Computed values

Task: estimate the r²SCAN result for ytterbium osmium germanide (Yb4Os7Ge6) [Im-3m, cubic] (remark: doubtful).
Answer: N(E) within ~0.4 eV of E_F 1.667 states/eV per atom

Q: What does HSE06 give for Sb substituting for Si in Ti6Ge2Si [P31m] (1 in 6)?
A: The N(E) within ~0.4 eV of E_F is 0.437 states/eV per atom.

Q: What does r²SCAN-L give for a substitutional indium impurity at the scandium site (In(Sc)) (next to 3 As and 2 S) in Sc8As4S3 [C2/m, monoclinic] (6.25% In-doped)?
A: The N(E) within ~0.4 eV of E_F is 0.423 states/eV per atom.

Task: estimate the r²SCAN+SOC result for Ti4C2SbP [P-6m2].
Answer: N(E) within ~0.4 eV of E_F 0.482 states/eV per atom